rVV10 gives a 2D sheet of orthorhombic DySI [#59] (1L nanosheet) (remark: not the ground state) a separation of the outermost nuclei along the surface normal of 6.729 Å.
r2SCAN meta-GGA predicts that a neutral missing Li atom in a sheet of LiSnBr3 (20-atom supercell) has a separation of the outermost nuclei along the surface normal of 8.272 Å, an avg. 1NN radial relaxation around the defect (+ outward, − inward) of 0.231 Å and a maximum displacement of a host atom from its unrelaxed position of 1.043 Å.
r²SCAN+D3(BJ) gives a sheet of ZrNb2Te6 [C2/m] (1 layer) a separation of the outermost nuclei along the surface normal of 3.717 Å, an a-axis length of 3.757 Å and a b-axis length of 19.67 Å.
HSE06 hybrid DFT predicts that a neutral S-on-Te antisite (site 4 of 4) in a sheet of Ga6Te4SeS (60-atom cell) has a separation of the outermost nuclei along the surface normal of 5.605 Å, an avg. 1NN radial relaxation around the defect (+ outward, − inward) of -0.061 Å and a maximum displacement of a host atom from its unrelaxed position of 0.150 Å.
DFT (PBEsol) predicts that a neutral Te vacancy (next to 1 Mn and 2 Ti) in a sheet of Ti2MnTe6 (27-atom cell) has a separation of the outermost nuclei along the surface normal of 3.664 Å, an avg. 1NN radial relaxation around the defect (+ outward, − inward) of 0.290 Å and a maximum displacement of a host atom from its unrelaxed position of 0.327 Å.
r2SCAN meta-GGA gives a neutral missing Se atom (next to 2 Ti and 1 Zr) in a sheet of ZrTi3Se8 (36-atom supercell) a separation of the outermost nuclei along the surface normal of 3.302 Å, an avg. 1NN radial relaxation around the defect (+ outward, − inward) of 0.396 Å and a maximum displacement of a host atom from its unrelaxed position of 0.413 Å.
r2SCAN meta-GGA gives a neutral missing Te atom (next to 3 Zn) in a sheet of SnZnTe2 (36-atom supercell) a separation of the outermost nuclei along the surface normal of 5.405 Å, an avg. 1NN radial relaxation around the defect (+ outward, − inward) of 1.138 Å and a maximum displacement of a host atom from its unrelaxed position of 1.141 Å.
HSE06+D3 gives a sheet of SrH2S2 [P-3m1] (1 layer) a separation of the outermost nuclei along the surface normal of 5.391 Å and an a-axis length of 4.656 Å.
r²SCAN+rVV10 gives a sheet of PdGeS3 [Cmc21] (3 layers) (remark: doubtful: the cell may not be fully relaxed) a separation of the outermost nuclei along the surface normal of 28.95 Å and an avg. interlayer spacing of 10.30 Å.
HSE06 hybrid DFT predicts that a neutral missing Te atom (site 2 of 2) in a sheet of Mo2SSeTe2 (36-atom supercell) has a separation of the outermost nuclei along the surface normal of 3.824 Å, an avg. 1NN radial relaxation around the defect (+ outward, − inward) of -0.030 Å and a maximum displacement of a host atom from its unrelaxed position of 0.166 Å.
HSE06+D3 predicts that a sheet of HBiSe2O6 [Cc] (1 layer) has a separation of the outermost nuclei along the surface normal of 5.014 Å, an a-axis length of 4.688 Å and a b-axis length of 4.745 Å.
r²SCAN+D3(BJ) predicts that a 2D sheet of rhombohedral ZrSHBr [#160] (thickness of 4 layers) has a separation of the outermost nuclei along the surface normal of 23.51 Å and an avg. interlayer spacing of 6.662 Å.
r2SCAN meta-GGA predicts that neutral antisite Zr on the Ti sublattice in a sheet of ZrTi3Te8 (36-atom supercell) has a separation of the outermost nuclei along the surface normal of 3.560 Å, an avg. 1NN radial relaxation around the defect (+ outward, − inward) of 0.100 Å and a maximum displacement of a host atom from its unrelaxed position of 0.102 Å.
DFT (PBEsol) gives a neutral Hf vacancy (site 2 of 3) in a sheet of Hf3TiS5Se3 (36-atom cell) a separation of the outermost nuclei along the surface normal of 3.478 Å, an avg. 1NN radial relaxation around the defect (+ outward, − inward) of 0.183 Å and a maximum displacement of a host atom from its unrelaxed position of 0.927 Å.
r2SCAN meta-GGA gives a neutral missing S atom (next to 1 Hf and 2 V) in a sheet of Hf2VS4Te2 (27-atom supercell) a separation of the outermost nuclei along the surface normal of 3.918 Å, an avg. 1NN radial relaxation around the defect (+ outward, − inward) of 0.429 Å and a maximum displacement of a host atom from its unrelaxed position of 0.566 Å.
r2SCAN meta-GGA gives an I atom occupying a Te lattice site (next to 3 Cu and 2 Ti) in a sheet of Cu2TiTe3 (doped with 8.33% iodine) a separation of the outermost nuclei along the surface normal of 3.770 Å, an average distance from the dopant site to its 5 nearest neighbors of 2.852 Å and a ΔA_atom/A_atom of 0.654 %.
r2SCAN meta-GGA gives a neutral missing Hf atom in a sheet of hafnium triselenide (32-atom supercell) a separation of the outermost nuclei along the surface normal of 6.554 Å, an avg. 1NN radial relaxation around the defect (+ outward, − inward) of 0.299 Å and a maximum displacement of a host atom from its unrelaxed position of 0.669 Å.
HSE06 hybrid DFT gives a neutral missing Mo atom in a sheet of WMoS4 (24-atom supercell) a separation of the outermost nuclei along the surface normal of 3.158 Å, an avg. 1NN radial relaxation around the defect (+ outward, − inward) of 0.090 Å and a maximum displacement of a host atom from its unrelaxed position of 0.127 Å.
HSE06 hybrid DFT predicts that neutral antisite Se on the S sublattice (site 2 of 2) in a sheet of Pt3TeS4Se (36-atom supercell) has a separation of the outermost nuclei along the surface normal of 2.735 Å, an avg. 1NN radial relaxation around the defect (+ outward, − inward) of 0.012 Å and a maximum displacement of a host atom from its unrelaxed position of 0.040 Å.
HSE06+D3 predicts that a 2D sheet of trigonal Ca2CdI6 [#162] (thickness of 4 layers) (remark: doubtful: the cell may not be fully relaxed) has a separation of the outermost nuclei along the surface normal of 24.45 Å and an avg. interlayer spacing of 6.988 Å.
r²SCAN+D3(BJ) gives a 2D sheet of triclinic ZrS2Br2 [#2] (thickness of 4 layers) (remark: doubtful: the cell may not be fully relaxed) a separation of the outermost nuclei along the surface normal of 23.26 Å and an avg. interlayer spacing of 6.432 Å.
HSE06+D3 gives a 2D sheet of triclinic CuC4NH3I [#2] (thickness of 2 layers) a separation of the outermost nuclei along the surface normal of 12.31 Å and an avg. interlayer spacing of 6.871 Å.
r2SCAN meta-GGA gives a neutral Mo-on-Te antisite (next to 1 Mo and 2 W) in a sheet of W2MoS4Te2 (27-atom cell) a separation of the outermost nuclei along the surface normal of 3.598 Å, an avg. 1NN radial relaxation around the defect (+ outward, − inward) of -0.014 Å and a maximum displacement of a host atom from its unrelaxed position of 0.164 Å.
r2SCAN meta-GGA predicts that a neutral C vacancy in a sheet of Ta3CSe3 (28-atom cell) has a separation of the outermost nuclei along the surface normal of 5.887 Å, an avg. 1NN radial relaxation around the defect (+ outward, − inward) of -0.046 Å and a maximum displacement of a host atom from its unrelaxed position of 0.068 Å.
r2SCAN meta-GGA predicts that neutral antisite Mg on the Zn sublattice in a sheet of MgZnBi (24-atom supercell) has a separation of the outermost nuclei along the surface normal of 4.731 Å and a maximum displacement of a host atom from its unrelaxed position of 0.551 Å.
DFT (PBEsol) gives a (11-20) slab of SrAl2H2 (t ≈ 14 Å, outermost H atoms replaced with F) a separation of the outermost nuclei along the surface normal of 11.48 Å and a separation between a replacement atom and the closest atom in the rest of the thin film of 1.820 Å.
HSE06 hybrid DFT gives a neutral missing Se atom (site 2 of 3) in a sheet of WMoSSe3 (36-atom supercell) a separation of the outermost nuclei along the surface normal of 3.506 Å, an avg. 1NN radial relaxation around the defect (+ outward, − inward) of -0.045 Å and a maximum displacement of a host atom from its unrelaxed position of 0.132 Å.
DFT (PBEsol) predicts that a (11-20) film of Rb3HCl2 (about 9 Å thick ({110} on the underlying cubic axes), with K for the outermost Rb) has a separation of the outermost nuclei along the surface normal of 6.817 Å and a separation between a replacement atom and the closest atom in the rest of the thin film of 3.017 Å.
r2SCAN meta-GGA gives a neutral missing Hf atom (10-fold site) in a sheet of Hf3Se2 (20-atom supercell) a separation of the outermost nuclei along the surface normal of 5.640 Å, an avg. 1NN radial relaxation around the defect (+ outward, − inward) of -0.070 Å and a maximum displacement of a host atom from its unrelaxed position of 0.090 Å.
r2SCAN meta-GGA gives a neutral missing Sn atom in a sheet of PdSnSe4 (36-atom supercell) a separation of the outermost nuclei along the surface normal of 3.229 Å, an avg. 1NN radial relaxation around the defect (+ outward, − inward) of -0.428 Å and a maximum displacement of a host atom from its unrelaxed position of 1.312 Å.
r2SCAN meta-GGA predicts that neutral antisite Te on the In sublattice (6-fold site) in a sheet of BiIn3Te6 (40-atom supercell) has a separation of the outermost nuclei along the surface normal of 10.99 Å, an avg. 1NN radial relaxation around the defect (+ outward, − inward) of 0.045 Å and a maximum displacement of a host atom from its unrelaxed position of 0.339 Å.
r2SCAN meta-GGA predicts that a neutral missing Se atom (site 3 of 4) in a sheet of Zr3TaSe8 (36-atom supercell) has a separation of the outermost nuclei along the surface normal of 3.627 Å, an avg. 1NN radial relaxation around the defect (+ outward, − inward) of 0.418 Å and a maximum displacement of a host atom from its unrelaxed position of 0.478 Å.